{"formula": "ThRh2Si2", "sg": "I4/mmm", "xc": "PBEsol", "net magnetic moment μ [μB/atom]": 0.00}
{"formula": "VB₂PO₈", "sg": "P-4", "xc": "r2SCAN", "remark": "without LO-TO splitting", "maximum zone-center phonon frequency (no LO-TO splitting) [cm^-1]": 1169}
{"formula": "Rb₂Hg₂PdBr₈", "sg": "C2/m", "xc": "r2SCAN+rVV10", "net magnetic moment μ [μB/atom]": 0.00}
{"formula": "Li₄WO₅", "sg": "I4/m", "xc": "r2SCAN", "E_f [eV per atom]": -2.35}